Computed values

At the DFT (PBE) level, the Nb$_3$VN$_4$(11$\bar{2}$0) surface (space group P$\bar{6}$m2) (5.8 Å film) shows a density of states within about 0.2 eV of the Fermi level of 0.713 states/eV per atom.

At the PET-MAD-S 1.6 (machine-learned potential) level, a neutral H interstitial defect in W$_3$MoSi$_8$ (space group C2/m) (36-atom cell, from the pure elements) shows a formation energy of 1.38 eV.

At the PBE0@PBE level, the (100) surface of ZrO2 (space group P42/nmc) (9.1 Å film) shows an ionization energy of 6.63 eV.

According to BLYP, the Fe$_2$CoNi(110) surface (space group P4/mmm) (4.0 Å film) (remark: doubtful: the cells may differ in a second way, such as a distortion that only some of them made, so their differences needn't come from the stated change) has a work function of 4.30 eV.

According to SevenNet-l3i5+D3(BJ) (machine-learned potential), a neutral Li monovacancy in NaLiY$_2$Se$_4$ (space group C2/m) (32-atom cell, from the pure elements) has a formation energy of 2.38 eV.

According to PBE+D3(BJ), a nanosheet of In$_2$Sb$_4$Se$_6$Te$_3$ has an ionization energy of 5.38 eV.

According to HSE06@PBE, a nanosheet of BN (boron nitride) (space group Fmm2) (4 layers) has an ionization energy of 6.50 eV.

At the DFT (PBEsol) level, a neutral Ge-on-Cd antisite in Cr6CdGe (space group Pm-3) (32-atom cell, from the pure elements) shows a formation energy of -2.78 eV.